| compound | case | functional | remark | trap energy E_T − E_V for the +1/0 transition, with E_V of 4H-SiC [eV] |
|---|---|---|---|---|
| H_i near the interface of nitrided SiO2 with polar-face 4H-SiC | in a-SiO2 at a distance of 1.9 Å from interface 1, where the 4H-SiC (0001) Si face meets nitrided SiO2, attached to 1 N when q = +1 and 1 Si when q = -1 | HISS | one site in one model; one charge is only metastable; the same calculation in HSE06 missed its lab check | 4.26 |